Calculated properties

| compound | symmetry | case | theory | mean nearest-neighbour distance [angstrom] | distance between the top and bottom atomic planes of the slab [angstrom] | separation of the closest pair of atoms [angstrom] |
|---|---|---|---|---|---|---|
| Ba2MgAs2 (barium magnesium arsenide) | Cmc21 | (100) slab, slab thickness = 6.8 Å | HSE | 2.850 | 4.770 | 2.547 |